DFT results

Q: What does r2SCAN give for the (0 0 1) surface plane of lanthanum nickel silicide (La3Ni3Si7) (space group No. 38) (La-terminated, with Si and Si beneath)?
A: The work function is 2.3 eV.

Task: estimate the r2SCAN result for the (0001) surface of TiP-type ZrAs (space group P63/mmc) (ending in half a plane of As over Zr).
Answer: work function 5.0 eV

Q: What does r2SCAN give for the (001) surface of Y3Rh2Si3 (space group Cmcm) (ending in Y over Rh)?
A: The work function is 2.8 eV.

Task: estimate the r2SCAN result for the (10-11) surface of HfZr3N4 (space group R-3m) (ending in half a plane of N over Zr, N, Zr, N and Hf).
Answer: work function 4.0 eV

Task: estimate the r2SCAN result for the (001) surface of ScNiRu (space group Imma) (ending in Sc over 2 Ru).
Answer: work function 3.5 eV

Task: estimate the r2SCAN result for the (0001) surface plane of cobalt silicide (Co3Si) (space group No. 194) (Co3Si-terminated, with Co3Si beneath).
Answer: work function 5.0 eV

Task: estimate the r2SCAN result for the (0 0 1) surface plane of ordered Zr2Ge0.5Si0.5 (space group No. 124) (terminated by 4 Zr, with GeSi beneath).
Answer: work function 3.9 eV

Q: What does r2SCAN+rVV10 give for the (1 1 0) surface plane of Cu2CdSnTeSe3 (space group No. 8) (terminated by a half-occupied layer of Te, with Cd beneath)?
A: The work function is 5.0 eV.

Q: What does r2SCAN give for the (10-10) surface plane of Y3NiPt2Zn3 intermetallic (space group No. 189) (Zn-terminated, with YNiZn beneath)?
A: The work function is 3.8 eV.

Task: estimate the r2SCAN result for the (0 0 1) surface plane of Zr4Co3Rh intermetallic (space group No. 6) (Rh-terminated, with Zr beneath).
Answer: work function 3.9 eV

Task: estimate the r2SCAN result for the (001) surface of SrCa6Ag2 (space group C2/m) (ending in Ca over Ca and Ag).
Answer: work function 2.7 eV

Q: What does r2SCAN give for the (1 3 1) surface plane of hafnium zirconium oxide (HfZrO) (space group No. 14) (HfZrO-terminated, with HfZrO beneath)?
A: The work function is 3.1 eV.